crystal & space group & system & functional & remark & ⁶⁹Ga quadrupole coupling constant [MHz] & Voronoi atomic spin population ρ [electrons] \\
\hline
wurtzite GaN & P63mc & Li on Ga's site next to Mn on Ga's site, charge 0, spin 1, about Cs symmetry, nucleus: Ga with 4 N at 1.87 to 2.04 Å, 3.21 Å from the atom with the most spin, mean of 2 alike & r2SCAN on HSE06 geometries & - & -27.7 & 0.008 \\
beta-Ga2O3 & C2/m, No. 12 & Se_{O}, charge +1, spin 1/2, on the O site with 3 Ga at a mean 1.91 Å, about C1 symmetry, nucleus: Ga with 5 O at 1.91 to 2.07 Å and 1 Se at 2.51 Å, 2.51 Å from the atom with the most spin & r2SCAN on HSE06 geometries & this charge is never the stable one & -6.29 & 0.037 \\